Calculated properties

Co3V (0001) surface (P6_3/mmc, hexagonal), 18.0 Å film | DFT-r2SCAN (remark: doubtful) | mean density of states in a window of roughly ±0.2 eV centred on EF: 0.629 states/eV per atom | spin polarization near the Fermi level: -87.57 % | maximum spin magnetic moment on a single atom: 1.743 μ_B
RuV2 (010) surface (Cmcm, orthorhombic), 12.6 Å film | vdW-DF | calculated band gap Eg: 0.0 eV